DFT results

| compound | symmetry | case | theory | remark | result |
|---|---|---|---|---|---|
| Zr2TiRh3 | Immm | +4.5% uniaxial strain along [001], other dimensions held | r²SCAN | doubtful | elastic strain energy 24.78 meV per atom |
| Mg$_6$GeO$_8$ | Fm-3m, no. 225 | under biaxial strain of +1.6% in the (001) plane | MACE-MPA-0 (machine-learned potential) | - | elastic strain energy 3.816 meV per atom; mean in-plane stress σ$_∥$ (positive = tensile) 3.608 GPa |
| CsPtF$_6$ | R-3m, no. 166 | -3% [1-100] uniaxial strain, lateral dimensions fixed | PET-MAD-S 1.6 (machine-learned potential) | - | elastic strain energy 2.117 meV per atom; uniaxial stress (tension positive) -1.309 GPa |
| Mn$_2$Mo$_3$Pt$_2$Ni$_3$ | P4/mmm, no. 123 | under biaxial strain of +2% in the (110) plane | MACE-MPA-0 (machine-learned potential) | - | elastic strain energy 8.362 meV per atom; mean in-plane stress σ$_∥$ (positive = tensile) 4.604 GPa |
| Cd$_3$CaO$_4$ | Cmmm, no. 65 | under biaxial strain of -0.5% in the (001) plane | optB88-vdW | - | elastic strain energy 0.451 meV per atom; mean in-plane stress σ$_∥$ (positive = tensile) -1.125 GPa |
| Ca2AuCu4As3 | P-4m2 | +2.4% biaxial strain in the (001) plane | PET-OMAD-S (machine-learned potential) | - | elastic strain energy 5.091 meV per atom; mean in-plane stress σ$_∥$ (positive = tensile) 1.843 GPa |
| ordered Ga$_{0.25}$Al$_{0.75}$P | Pmm2, no. 25 | under biaxial strain of -0.75% in the (100) plane | GAM | - | elastic strain energy 1.531 meV per atom; mean in-plane stress σ$_∥$ (positive = tensile) -1.469 GPa |
| ordered Ta$_{0.5}$Nb$_{0.5}$Au$_4$Ag | P4/mmm, no. 123 | -1.5% strain applied along the [001] axis | GGA-PBEsol | doubtful | elastic strain energy 0.481 meV per atom |